First-principles data

| compound | space group | system | method | remark | net moment [μB/atom] |
|---|---|---|---|---|---|
| hexagonal GeRu | P6/mmm, #191 | in the unit cell of FeGe | HISS | - | 0.56 |
| EuMn2P2 | P-3m1 | on the lattice of EuMn2As2 | vdW-DF-cx+U | - | 2.26 |
| tetragonal Ag5Rh | P4/mmm, #123 | - | r2SCAN+rVV10 | - | 0.13 |
| CsCl-type CoHf | - | - | r2SCAN | not the ground state | 0.49 |
| Nb2Mn3Si | R-3m | - | LDA | - | 0.41 |
| tetragonal Mn2Mo | I4/mmm, #139 | - | WC | doubtful | 1.35 |
| HfV2C | Cmmm | on the lattice of HfTi2C | HSE06 | - | 0.25 |
| monoclinic Au4Cr | C2/m, #12 | - | PBEsol+SOC | - | 0.00 |